DFT results

| Crystal | Symmetry | Case | Functional | Remark | Result |
|---|---|---|---|---|---|
| Al2MgTe4 | Pmm2 | temperature: 300 | r2SCAN+rVV10 | - | κph ∥ c (300 K, BTE, r2SCAN) 2.68 W m-1 K-1 |
| gamma-lithium metaborate | - | temperature: 300 | HSE06 | - | lattice thermal conductivity along the most conductive direction at room temperature from the Boltzmann transport equation with HSE06 38.12 W m-1 K-1; mean lattice contribution to the thermal conductivity at room temperature with all elements monoisotopic (Boltzmann equation, HSE06) 37.40 W m-1 K-1; four-phonon scattering fraction for heat-carrying phonons at room temperature (BTE, HSE06) 4.0 %; mean free path above which phonons carry half of the heat at room temperature (Boltzmann transport, HSE06) 73.6 nm; lattice thermal conductivity κa at room temperature (Boltzmann transport, HSE06 hybrid functional) 35.12 W m-1 K-1; κph,b (300 K, HSE06 BTE) 35.12 W m-1 K-1 |
| YTiTaO6 (yttrium titanium tantalate) | P2/m | - | r2SCANh | - | heat of formation -3.5 eV per atom |
| Bi2SrO6 | P-31m | (2-1-11) surface | r2SCAN+rVV10 | - | surface energy γ 1.0 J/m^2 |
| InP (indium phosphide) | - | - | HSE06 | or more | smallest HSE06-calculated vertical energy difference between the electron band and the next band near the CB edge 3 eV |
| orthorhombic bismuth metasilicate | Cmc21 | - | r2SCAN+rVV10 with the gap of HSE06, with independent particles | - | film k at 193 nm 1.24; film refractive index at 193 nm 2.76 |
| Cr2InTe4 | Fd-3m | - | r2SCAN | - | shear modulus G 17 GPa; Young's modulus E 46 GPa |
| SnAgSc | F-43m | gap: HSE06, wavelength: 365, period: 100, width: 30, height: 150 | r2SCAN, with independent particles | - | film refractive index at 365 nm 2.85; film k at 365 nm 2.38 |
| Ga2InNi3 | P-3m1 | - | r2SCAN | - | heat of formation -0.3 eV per atom |
| Co3Mn | Cmmm | (001) surface | r2SCAN | - | surface energy γ 2.6 J/m^2 |
| CdCs2SiSe4 | Fddd | - | r2SCAN+rVV10 | - | mass per unit volume 4.34 g/cm³; cohesive energy per atom 3.36 eV per atom |
| Mg2RhSb | F-43m | - | r2SCAN | - | mass per unit volume 6.35 g/cm³; energy relative to competing phases 291 meV/atom; cohesive energy per atom 3.13 eV per atom; N(EF) 0.20 per eV per atom |
| TiAl3 (titanium trialuminide) | I4/mmm | - | anisotropic Eliashberg theory in r2SCAN | - | r2SCAN superconducting critical temperature from the anisotropic Eliashberg equations with any spin–orbit coupling (SOC) correction applied 0.0 K |
| WPt2O4 | C2/c | - | r2SCAN | - | resistivity ρ at 300 K 9 μΩ-cm |
| MoNiB2 | Pnma | (210) surface, no spin | r2SCAN | - | surface energy γ 2.5 J/m^2 |
| La2BaSe2F4 | I4/mmm | (001) surface | r2SCAN | - | ionization energy 5.5 eV |
| Sc4O3N | Pm-3m | - | r2SCAN | - | volume per atom 11 Å³ per atom |
| CaPbSe2 | R-3m | - | HSE06 | - | theoretical Eg^dir 1.62 eV; theoretical band gap with SOC 1.12 eV |
| Ti2SnO6 | P-31m | (10-12) surface | r2SCAN | - | surface energy γ 1.0 J/m^2 |
| OsTaAs | Pnma | (110) surface | r2SCAN+rVV10 | - | surface energy γ 1.7 J/m^2 |
| Au3Lu3Sb4 | I-43d | - | r2SCAN, Reuss's bound at 300 K | - | bulk modulus in the Reuss approximation at room temperature from the r2SCAN meta-GGA 85.5 GPa |
| Se5S | C2 | temperature: 600, bands: hse06, carriers: holes, doping: 19 | phonons at Γ and the response to a field (r2SCAN+rVV10) | - | zero-frequency dielectric constant ε(0) given to AMSET 10.2; effective polar-optical-phonon (POP) energy 18 meV |
| In2AgAsTe2 | I-4m2 | - | r2SCAN+rVV10 | - | bulk modulus 49 GPa |
| K4TeAt2 | I4/mmm | - | r2SCAN | - | mass per unit volume 3.68 g/cm³; energy relative to competing phases 58 meV/atom |
| Sn2Rb2Te3 | I213 | (110) surface | r2SCAN | may be polar | surface energy γ 0.2 J/m^2 |
| BaTh2GeNb2O12 | C2/c | - | HSE06 | - | theoretical band gap 5.3 eV |
| epsilon-Cu15Si4 | - | - | r2SCAN | - | width of the photon-energy interval showing hyperbolic behaviour 0.00 eV; chroma C* 1; CIELAB L* 79; red–green coordinate a* 1; CIELAB yellow-blue coordinate b* 0.0; minimum ħω_p over polarizations 4.23 eV |
| Th3P4 (thorium(IV) phosphide) | I-43d | carriers: holes | PBEsol, with HSE06's band energies | - | hole mobility along the highest-mobility axis (full matrix elements) 120 cm2/V·s; hole mobility weighted by the density-of-states effective mass to the power 3/2 290 cm2/V·s; hole momentum relaxation time 38 fs; magnitude of the thermoelectric power α for hole doping of 10¹⁸ cm⁻³ within that model 500 μV K⁻¹; relative contribution of acoustic modes to the resistivity of holes, to the nearest 5% 5 %; density of states effective mass m*d of holes from HSE06 bands 1.82 m0 |
| InPaO3 | R3m | no spin | HSE06 | - | theoretical band gap 3.2 eV |
| TlBiSe2 (thallium bismuth selenide) | Fd-3m | - | r2SCAN | - | volume per atom 30 Å³ per atom |
| B1 scandium monoselenide | - | - | PBEsol | - | logarithmically averaged phonon energy ħω_log 12.5 meV; defect-free London length λL 45 nm; coherence length ξ of the defect-free superconductor 64 nm; relative spread of the superconducting gap Δk across the Fermi surface 66 %; λep⟨(ħω)²⟩ 209 meV² |
| MoCrSe4 | Pm | - | r2SCAN+rVV10 | - | shear modulus G 28 GPa; Young's modulus E 68 GPa |